Computed values

[r2SCAN+U] MnGa2O4(110) slab (P4122): IP = 5.24 eV
[r²SCAN] Ni(C4H6N8)(N3)2 (P-1) (remark: the magnetic order is undecided): magnetic moment = 0.08 μB/atom
[r²SCAN] HfCu2Si2 (P4/nmm): formation enthalpy = -0.37 eV atom⁻¹
[HSE] Al9O(TeO6)4(OH) (Cm): calculated smallest direct gap = 4.12 eV, calculated band gap with SOC = 4.12 eV
[HSE] CdBeSe2 (Pna21): calculated smallest direct gap = 2.87 eV
[PET-MAD, on structures that it relaxed and DFT didn't] HfZrO4 (I41/a), (114) surface (remark: on (114), next to O and Zr): activation energy for dissociative chemisorption of H2(g) (ML potential energies and geometries) = 0.63 eV, H2 dissociation TS energy from a machine-learning potential on structures it optimized = 0.63 eV, E_ads(dissociated H2, adjacent fragments, MLIP//MLIP) = 0.56 eV
[r2SCAN+U] Mg11Mn6Fe6O32 (R32): modulus of rigidity (G) = 71 GPa, Young's modulus = 187 GPa
[r²SCAN] Ag4CuCd7In4Se15At(11-1) slab (P1): surface energy per unit area = 0.34 J m-2
[r²SCAN] SrCa3P2I2 (R-3m): modulus of rigidity (G) = 22 GPa, Young's modulus = 55 GPa
[r²SCAN] Ta2SbO6F3 (P-3c1): modulus of rigidity (G) = 61 GPa, Young's modulus = 120 GPa
[r²SCAN] NbSi2 (C222), (001) surface, slab: large: r2SCAN-calculated fluorine adsorption energy ΔE_F = -1.73 eV
[LDA] Ti4AlB5 (Cmcm): V/N = 9.9 Å³ per atom
[r²SCAN] MgZnSiO4 (R-3): formation enthalpy = -2.65 eV atom⁻¹
[r²SCAN] Sr8Sn2Se3S (C2/m): modulus of rigidity (G) = 20 GPa, Young's modulus = 50 GPa
[DD-RSH-CAM with spin-orbit coupling] Rb2PdTe2 (Immm): calculated bandgap difference (lowest direct − fundamental, DD-RSH-CAM) = 1.06 eV
[r²SCAN] Sc2Ge (Pnma): V/N = 20.2 Å³ per atom
[r²SCAN] LiBiMg7Sn3O16 (P1): modulus of rigidity (G) = 69 GPa, Young's modulus = 175 GPa
[r2SCAN+U] CaNiMnO4 (Pmc21): site magnetic moment (max.) = 2.68 μ_B, μ0M = 0.00 T, energy of the lowest non-ferromagnetic order relative to the ferromagnetic state = -18 meV per magnetic atom
[r2SCANh] half-Heusler ScAuPb: calculated E_gap = 0.43 eV
[r2SCAN+rVV10] In5Te6 (C2/m): lowest E_f (antisite pair) = 1.89 eV
[r²SCAN] VSb4S8 (I-4m2) (remark: the magnetic order is undecided): magnetic moment = 0.08 μB/atom
[r²SCAN] Rh2Pt6P3 (I41md): K0 = 232 GPa
[HSE] Li5AlHF7 (P213): calculated smallest direct gap = 7.80 eV
[r2SCAN, from the Fermi surface] ReRh (Pmma): mean plasma energy ħω_p = 5.74 eV
[HSE] MgZnTeSe (R3m): calculated smallest direct gap = 2.25 eV, calculated band gap with SOC = 1.94 eV, D_calc = 4.43 g/cm^3, energy above the convex hull of competing phases = 11 meV per atom
[r²SCAN] Co8Ir15Zn9 (P3m1): magnetic moment = 0.65 μB/atom
[r2SCAN+U ΔSCF, scaled to measurement] KBa2O(PO4) (I4/mcm): estimated energy of the first Ce³⁺ 4f–5d absorption band = 2.85 eV
[r2SCAN+rVV10] TiSb2(210) slab (Pnma): workfunction = 4.46 eV
[r2SCAN+rVV10] KAc2SbTe2 (P-3m1), (01-12) surface: surface energy per unit area = 0.47 J m-2
[HSE] Tl2Si4O9 (P63/m): calculated E_gap = 4.40 eV
[r2SCAN+U] CuScTi10O22 (C2/m): formation enthalpy = -3.20 eV atom⁻¹
[r2SCAN+rVV10] LiMgBeAlTe4 (I-4): calculated E_gap = 2.57 eV